DFT results

r2SCAN gives the (11-20) Zr4InSiC2 surface (P-6m2, hexagonal) (slab thickness = 5.0 Å) a work function of 3.39 eV.

r2SCAN predicts that the (100) IrCo4 surface (I4/m, tetragonal) (slab thickness = 8.4 Å) has a magnetization M of 1.78 Bohr magnetons per atom.

LDA predicts that Zr5Ge3 (Fmmm, orthorhombic) has a N(E) within ~0.4 eV of E_F of 0.934 states/eV per atom.

PBEsol predicts that the (100) TaIrO4 surface (C2/m, monoclinic) (slab thickness = 17.8 Å) has a surface energy per unit area of 1.60 J m⁻².